Calculated properties

Q: What does HSE06 give for a (010) slab of Ba5 Bi2 O10 (Cc) (outermost layer Ba₂O₂, subsurface O, from the bulk band edges)?
A: The electron affinity (EA) is 2.10 eV.

Q: What does HSE06 give for a (0001) slab of Bi1 Ca1 O6 Ru1 (P3̄1c) (outermost layer half a layer of Ca, subsurface 3 O, from the bulk band edges)?
A: The electron affinity (EA) is 6.28 eV.